compound	symmetry	system	method	remark	result
AlBr2I	P63/mmc	-	r2SCAN	-	average DOS within approximately ±0.2 eV of the Fermi level 0.753 states/eV per atom
HfMnCoRh	#216	-	r2SCAN	-	average DOS within approximately ±0.2 eV of the Fermi level 0.331 states/eV per atom; Fermi velocity averaged over the Fermi surface 4.557 10⁵ m/s; spin polarization around the Fermi energy 68.69 %; maximum local spin moment 3.902 μB
SrCaBr₂	#166	+3% uniaxial strain along [1-100], other dimensions held	r2SCAN	-	average DOS within approximately ±0.2 eV of the Fermi level 0.569 states/eV per atom; Fermi velocity averaged over the Fermi surface 3.149 10⁵ m/s; E(ε) − E(0) 2.185 meV/atom; uniaxial tensile stress (negative in compression) 0.539 GPa
MgSn2	R-3m	-	vdW-DF2	-	average DOS within approximately ±0.2 eV of the Fermi level 0.350 states/eV per atom; Fermi velocity averaged over the Fermi surface 6.481 10⁵ m/s
InGeGaTe3	I4mm	+2% biaxial strain in the (100) plane	LDA (VWN)	doubtful: the average over energy may be far from the value at the Fermi level itself, and can even change the other way	average DOS within approximately ±0.2 eV of the Fermi level 0.364 states/eV per atom
RuPt2Al4	R-3m	-2% uniaxial strain along [0001]	LDA	-	average DOS within approximately ±0.2 eV of the Fermi level 0.277 states/eV per atom
MoRuHg	#107	on the lattice of MoRuAu	optB88-vdW	-	average DOS within approximately ±0.2 eV of the Fermi level 0.648 states/eV per atom; Fermi velocity averaged over the Fermi surface 3.279 10⁵ m/s
Ta₃In	#123	-	HSE12s	-	average DOS within approximately ±0.2 eV of the Fermi level 0.437 states/eV per atom; Fermi velocity averaged over the Fermi surface 4.579 10⁵ m/s
HfTiMo₂	#225	-	MGGAC	-	average DOS within approximately ±0.2 eV of the Fermi level 1.565 states/eV per atom; Fermi velocity averaged over the Fermi surface 4.307 10⁵ m/s
Hf₃C₂N	#164	+5.4% shear strain between [0001] and [1-100]	MS-B86bl	-	average DOS within approximately ±0.2 eV of the Fermi level 0.153 states/eV per atom; E(ε) − E(0) 22.62 meV/atom; stress in shear 11.24 GPa
MoNi6Zn	P4/mmm	on the lattice of MoPd6Zn	PBEsol	doubtful: the average over energy may be far from the value at the Fermi level itself, and can even change the other way	average DOS within approximately ±0.2 eV of the Fermi level 0.689 states/eV per atom
Mo₅NbRh₂	#115	-	HSE12+SOC	-	average DOS within approximately ±0.2 eV of the Fermi level 0.817 states/eV per atom